Computed values

Task: estimate the r²SCAN result for Ga1 Ir2 Nb2 Sb1 (No. 122).
Answer: mh* (harmonic average over directions) 0.418 mₑ

Task: estimate the DFT-LDA result for BaAl4O7 (P63/m) (remark: doubtful).
Answer: mh* (harmonic average over directions) 3.526 mₑ

Q: What does BEEF-vdW give for Hf3Ti2S10 (C2/m)?
A: The mh* (harmonic average over directions) is 0.724 mₑ.

Task: estimate the HLE17 result for a 2D form of I2 La2 Pb1 (No. 164) (1-layer slab) (remark: doubtful).
Answer: mh* (harmonic average over directions) 1.541 mₑ

Task: estimate the MS0 result for CsRbMnI6 (F-43m) (remark: doubtful).
Answer: mh* (harmonic average over directions) 0.954 mₑ

Q: What does r2SCAN+D3(BJ) give for H1 I1 Se1 Zr1 (No. 160)?
A: The mh* (harmonic average over directions) is 0.923 mₑ.

Q: What does GGA-PBEsol give for B1 Ga2 P3 (No. 156)?
A: The mh* (harmonic average over directions) is 0.240 mₑ, the GH is 65.13 GPa, the polycrystalline Young's modulus (Hill) is 160.6 GPa, the C11 is 182.8 GPa and the C12 is 53.88 GPa.

Q: What does rVV10 give for a 2D form of ordered InTe₀.₅S₀.₅ (No. 160) (1-layer slab)?
A: The mh* (harmonic average over directions) is 0.206 mₑ.